DFT results

Crystal  Case  Theory  Remark  Result
free-standing HfO₂ slab (parent phase: polar orthorhombic Pca21, orientation: (001), cation layers: 6)  polar along c, added NH₂⁻/H⁺ ion pairs at 1 per 26 Å² cell, anion on the positive face and cation on the negative  HSE06 on r²SCAN+rVV10 geometries  not checked against measurements; rough, as the bare film leaves this phase  formation energy per pair of surface charges from the clean film and NH₃ (negative when energetically favoured) 0.150 eV
a free-standing (101) film of 8 cation layers cut from polar orthorhombic (Pca21) Hf0.5Zr0.5O2  polar axis c, Hf and Zr in alternate planes, with 3 H2O taken up on each face per 37 Å² cell  LDA on r²SCAN+rVV10 geometries  the same calculation in r2SCAN+rVV10 missed its lab check; includes the effect of the field from its faces' net charge; it may have no barrier to the lower form; only metastable  energy of adsorption on the initially bare film, per H₂O (negative when energetically favoured) -1.777 eV
free-standing ZrO₂ slab (parent phase: polar orthorhombic Pca21, orientation: (001), cation layers: 4)  polar along c, added OH⁻/H⁺ ion pairs at 1 per 27 Å² cell, anion on the positive face and cation on the negative  HSE06 on r²SCAN+rVV10 geometries  not checked against measurements; rough, as the bare film leaves this phase  formation energy per pair of surface charges from the clean film and H₂O (negative when energetically favoured) -0.525 eV